First-principles data

Q: What does r2SCAN meta-GGA give for Ga dissolved in cubic NZr (space group Fm-3m) (chemical-potential range limited by precipitation of the pure elements or by vacancies forming spontaneously, without other compounds as competing phases) (remark: this method missed its lab check)?
A: The equilibrium activation energy of diffusion by N vacancies, from its most stable site (Zr-rich) is 3.15 eV and the equilibrium activation energy of diffusion by N vacancies, from its most stable site (N-rich) is 8.69 eV.

Task: estimate the RPBE on r²SCAN geometries result for dissolved Ge in NbN (space group P-6m2) (rich limits set by the pure elements or spontaneous vacancies, ignoring other compounds) (remark: the same calculation in r2SCAN missed its lab check; this route is in doubt).
Answer: equilibrium activation energy of diffusion by N vacancies, from its most stable site (Nb-rich) 4.99 eV and equilibrium activation energy of diffusion by N vacancies, from its most stable site (N-rich) 10.25 eV